Simulation summary

formula & space group & system & theory & remark & result \\
\hline
ordered Sn$_{0.2}$Si$_{0.8}$ & Imma, No. 74 & neutral Si self-interstitial (Si$_\text{i}$), 50-atom supercell, Si-rich conditions & PBEsol & doubtful: it relaxed to a cell whose proportions differ from the given one's by over 8% & formation enthalpy 2.61 eV \\
Pb$_2$Ti$_4$O$_9$Cl$_2$ & C2/m, No. 12 & - & PBEsol & doubtful & directional harmonic mean hole mass ⟨1/m$_h$*⟩⁻¹ 2.056 m_e \\
MgZnSe2 & P1 & - & r2SCAN & - & length of lattice vector a 4.099 Å; lattice constant b 6.684 Å; length of lattice vector c 10.92 Å \\
In$_2$Ga$_4$PAs$_5$ & P3m1, No. 156 & neutral missing Ga atom (VGa) (site 4 of 4), 36 atoms per supercell, pure elements as reference & r2SCAN & - & formation enthalpy 2.64 eV \\
TaNbNi & Fddd & - & MACE-MPA-0 (machine-learned potential) & without LO-TO splitting & highest optical phonon frequency at Γ 264 cm-1 \\
Cd3SSe2 & P3m1 & Ga substituting for Cd (site 3 of 6), 1 in 18 & r2SCAN & - & length of lattice vector a 4.284 Å; length of lattice vector c 20.90 Å; average bond length at the dopant site (4 nearest neighbors) 2.441 Å; ΔV/V (per-atom volumes) -0.123 % \\
NaSr2RuO6 & P21/c & - & PBEsol+DMFT & - & largest lasting magnetic moment of any d shell in the paramagnetic regime 0.588 μB; max. d-shell μ$_{inst}$ 1.764 μB \\
Mn6CN2 & P-31m & - & r2SCAN & - & density of states N(E) averaged over approximately E$_F$ ± 0.4 eV 0.531 states/eV per atom; degree of spin polarisation around E$_F$ -12.74 %; maximum local spin moment 2.528 μB \\
FeRhAl$_2$ (1 1 0) & P4/mmm, No. 123 & slab thickness = 4.1 Å & BEEF-vdW & doubtful: it includes the strain energy of another functional's geometry & surface energy σ 1.94 J m-2 \\
MgV$_2$O$_2$F$_8$ & C2/m, No. 12 & isolated sheet, N = 2 layers & HISS & - & valence band maximum below the vacuum level 11.97 eV \\
NbPt$_3$ & - & (100) surface slab, approximately 9 Å thick, with Au on the outermost Pt sites & PBEsol & - & density of states N(E) averaged over approximately E$_F$ ± 0.2 eV 0.584 states/eV per atom \\
fergusonite yttrium niobate & C2/c, No. 15 & substitutional vanadium on the Y site, 1 out of 8 & r2SCAN+D3(BJ)-ATM & - & net magnetic moment of the simulation cell (spin only) 2 μB; maximum local spin moment 1.721 μB \\
Ag$_2$S$_3$ (1 0 0) & Fdd2, No. 43 & slab thickness = 6.0 Å & LDA & - & calculated lowest direct band-gap energy E$_{dir}$ 1.010 eV \\
cubic perovskite strontium ferrate(IV) & - & substitutional Nb on the Sr site (NbSr), 1 out of 8 & HSE06 & doubtful: the cell isn't fully relaxed & energy of substitution -1.85 eV \\
HgIn$_4$As$_4$Se & R3m, No. 160 & - & r2SCAN & - & formation energy per atom -0.37 eV per atom \\
Ti4Fe2PdPtSb4 & I-4 & - & HSE06 & - & atomic volume 17.9 Å^3/atom \\